Simulation summary

The (1 1 0) facet of RhYGe (Pnma) (7.2 Å film) was studied in HISS, where its N(E) within ~0.2 eV of E$_{F}$ equals 0.365 states/eV per atom.
Within SevenNet-l3i5 (machine-learned potential), In$_{4}$Pd$_{3}$NiSr$_{4}$ (Pm) is found to have a mean atomic volume of 25.2 Å³/atom.
Within r²SCAN, neutral antisite cadmium on the zinc sublattice (CdZn) (site 3 of 3) in SnZn$_{3}$CdO$_{6}$ (R3m) (33-atom cell) is found to have an avg. 1NN radial relaxation around the defect (+ outward, − inward) of 0.219 Å and a greatest distance moved by any host atom of 0.601 Å.
Within r²SCAN, CuCoS2 (R-3m) is found to have a unit cell dimension a of 3.357 Å, a cell parameter along the c axis of 19.75 Å, a theoretical density of 4.824 g/cm³, an average nearest-neighbor distance of 2.168 Å and a closest atom–atom distance of 2.140 Å.